Simulation summary

## AuS2Cl (space group C222_1, No. 20), -0.5% uniaxial strain parallel to [100]
rev-vdW-DF2 results
atomic volume: 24.4 Å³ per atom

## Ag-Mg-Al compound Ag4Mg5Al (space group P4/mmm, No. 123)
r2SCAN results
atomic volume: 18.2 Å³ per atom

## ordered Al0.5Ga0.5Te (space group Cm, No. 8), -1.5% (001) biaxial strain
r2SCAN+D3(BJ) results
calculated Eg^dir: 1.785 eV

## hafnium niobium tin sulfide (Hf2NbSnS8) (space group P2/m, No. 10)
r2SCAN+D3(BJ) results
B0: 39 GPa

## Hf-Zr-Pt-Pd compound HfZrPt2Pd4 (space group P4/mmm, No. 123)
MACE-MPA-0 (machine-learned potential) results
lowest optical phonon frequency at Γ (imaginary shown as negative): 97.92 cm^-1

## YAgO2 (space group R-3m)
B3PW91 results
calculated electronic band gap: 4.17 eV

## Ir8Ni3 (space group C2/m), -0.75% uniaxial strain along [001]
r2SCAN results
density of states within about 0.4 eV of the Fermi energy: 1.147 states/eV per atom
strain energy per atom: 0.813 meV atom⁻¹
longitudinal stress in uniaxial tension (+) or compression (−): -2.484 GPa

## titanium aluminum oxide (TiAlO3) (space group R-3, No. 148), +1.5% (0001) biaxial strain
HSE06 results
net spin moment: 0.20 μ_B/atom

## Li2BeSiTe4 (space group P1), +4.5% biaxial strain in the (001) plane
PBEsol results
a-axis lattice constant: 7.571 angstrom
lattice parameter b: 7.656 angstrom
length of lattice vector c: 8.571 angstrom
calculated density: 3.912 g/cc
mean nearest-neighbor separation: 2.471 angstrom
shortest Be–neighbor distance in the first coordination shell: 2.261 angstrom

## Ni-Ag-Al compound Ni4AgAl5 (space group P4/mmm, No. 123)
MS-PBEl results
remark: doubtful
density of states within about 0.2 eV of the Fermi energy: 0.360 states/eV per atom

## calcium zirconium tin oxide (Ca2ZrSnO6) (space group Pmm2, No. 25)
evGW@r2SCAN results
calculated Eg^dir: 5.757 eV

## cobalt palladium zirconium silicide (CoPdZrSi2) (space group F222, No. 22)
HSE06 results
calculated electronic band gap: 0.00 eV

## V2MoSe2Te4 (space group P3m1, No. 156), fixed Nb2MoSe2Te4 cell
PBEsol+DMFT results
calculated electronic band gap: 0.00 eV

## lithium tin oxide (Li2SnO3) (space group Cmc2_1, No. 36)
PBEsol results
calculated Eg^dir: 2.082 eV

## Na2MgGeS4 (space group I-42m, No. 121)
BLYP+D3 results
C13: 10.90 GPa
C33: 99.23 GPa
C44: 7.79 GPa
Poisson's ratio (Voigt–Reuss–Hill average): 0.327
isotropic aggregate VP: 4.355 km/s
transverse wave speed cT in a polycrystalline solid: 2.210 km/s

## SrPd5Ge2 (space group Immm), at 3 GPa
PBEsol results
density of states within about 0.2 eV of the Fermi energy: 0.397 states/eV per atom

## MnNi12Ag3 (space group P4/mmm)
r2SCAN results
remark: doubtful: it includes the strain energy of another functional's geometry
E_f: 0.15 eV per atom

## Y4AsSb2Se (space group P2/m, No. 10)
HISS results
density of states within about 0.4 eV of the Fermi energy: 0.219 states/eV per atom

## ZnInPSe (space group R3m, No. 160)
N12 results
atomic volume: 23.9 Å³ per atom

## Cd4S2SeTe (space group C2, No. 5)
Stillinger-Weber (force field) results
B0: 53 GPa

## CaC4O4 (space group I4_1/amd, No. 141), -0.8% uniaxial strain parallel to [100]
HSE06 results
calculated electronic band gap: 5.50 eV

## Ti2Fe2Rh2GaAl (space group P-4m2, No. 115)
PET-OMat-S+D3(BJ) (machine-learned potential) results
E_f: -0.75 eV per atom

## BaYCuTe2Se (space group Cmc2_1, No. 36)
PET-OMat-S (machine-learned potential) results
B0: 36 GPa

## LaAu2SbAs (space group P4/nmm, No. 129)
HSE06 results
density of states within about 0.2 eV of the Fermi energy: 0.211 states/eV per atom